Calculated properties

Compound	Space group	System	Functional	Isotropic component of the boron-11 hyperfine interaction [MHz]	b(¹¹B) (A∥ = a + 2b) [MHz]	¹¹B nuclear quadrupole coupling eQV_zz/h [MHz]	Voronoi spin population of the atom [electrons]
h-boron nitride	#194	complex of a B-on-N antisite and O replacing N, at the measured lattice, charge 0, spin 1/2, about C1 symmetry, nucleus: B with 2 N at 1.44 to 1.46 Å and 1 B at 1.57 Å, 1.57 Å from the atom with the most spin	PBEsol on HSE06 geometries	-11.4	4.47	4.22	0.080